With r2SCAN+rVV10, we obtain for CsSbTe₂ (No. 166) a net magnetization of 0.00 μB per atom.

Calculations on Ba₂Zn₅Mn₂As₂Te₄Se₂ (No. 115) with r2SCAN+rVV10 yield an E_form of -0.89 eV atom⁻¹.

With r2SCAN, we obtain for NbGe₆ (No. 143) an E_form of 0.00 eV atom⁻¹.

Calculations on Cd₂SnAs₂ (No. 164) (start: HSE06) with G0W0 from HSE06 with spin-orbit coupling yield an energy margin of the topological classification (G0W0) of 0.31 eV, an E_inv (G0W0, negative for inverted bands) of 0.31 eV and a lasting inversion energy E_inv at the G_0W_0 level of 0.31 eV.

With r2SCAN, we obtain for CaNb₄Pd₂ (No. 136) a density ρ of 7.29 g/cc, an energy above the lowest-energy combination of other phases of 261 meV/atom, a cohesion energy of 5.20 eV atom⁻¹ and a density of states at the Fermi level of 0.50 per eV per atom.

With r2SCAN, we obtain for MnNiGe (No. 216) an E_form of -0.25 eV atom⁻¹.

Calculations on VCo₃Pd₂ (No. 12) (double counting: fixed, bands: pbesol, kelvin: 600) with PBEsol+DMFT at 600 K with a fixed double counting yield a share of the density of states projected onto magnetic ions at the poorer gap edge in dynamical mean-field theory (0 if there is no gap or a wide band sets it) of 0.00 %.

With r2SCAN+rVV10, we obtain for K7P3 (P21/m) a net magnetization of 0.00 μB per atom.